Computed values

According to r2SCAN+U+rVV10, RbMnBr3 (rubidium manganese bromide) (space group P6_3cm) has a ΔH_f of -1.58 eV per atom.
At the r²SCAN level, the Y-Cu-Ga compound Y3Cu2Ga (space group P-3m1) shows a ΔH_f of -0.37 eV per atom.
According to r²SCAN, HfZr4N5 (space group R-3m) has a ΔH_f of -1.95 eV per atom.
According to r2SCAN+rVV10, NdGaSb2 (neodymium gallium antimonide) (space group I-42d) has a ΔH_f of -0.78 eV per atom.
According to r²SCAN, orthorhombic antiperovskite Ca3SiO (space group Pnma) has a ΔH_f of -1.64 eV per atom.
According to r²SCAN, the Ca-Mg-Cu compound CaMg2Cu9 (space group P6_3/mmc) has a ΔH_f of -0.12 eV per atom.
At the r²SCAN level, Zr2P3S (space group P4mm) shows a ΔH_f of -1.24 eV per atom.
According to r2SCAN+rVV10, Th2Hg (space group I4/mcm) has a ΔH_f of -0.22 eV per atom.
At the r²SCAN level, orthorhombic BeSiN2 (space group Pna21) shows a ΔH_f of -1.39 eV per atom.
According to r²SCAN, Sc4SbTe4 (space group C2/m) has a ΔH_f of -1.37 eV per atom.
At the HSEsol level, MgZn2S3 (space group Cmc21) shows a ΔH_f of -1.17 eV per atom.
At the r²SCAN level, the Li-Ti-Pd compound LiTiPd6 (space group Fm-3m) shows a ΔH_f of -0.44 eV per atom.
According to r²SCAN, AcHf2N3 (space group P-3m1) has a ΔH_f of -1.69 eV per atom.
At the r²SCAN level, ZrV2O6 (zirconium vanadium oxide) (space group Cm) shows a ΔH_f of -2.93 eV per atom.
At the r²SCAN level, SrAlSi (strontium aluminum silicide) (space group P-6m2) shows a ΔH_f of -0.47 eV per atom.
According to r²SCAN, double perovskite Ba2ZnOsO6 has a ΔH_f of -2.15 eV per atom.